{"compound": "MgCd2S2Se", "space_group": "P3m1, trigonal", "method": "WC", "theoretical smallest direct gap [eV]": 0.990}
{"compound": "Ti2NbVN4", "space_group": "Pmmm, orthorhombic", "system": "under biaxial strain of -2% in the (001) plane", "method": "r2SCAN", "theoretical band gap [eV]": 0.00}